[r²SCAN+SOC] monoclinic Y4AsN2Se in P2/m: mean atomic volume = 19 Å³/atom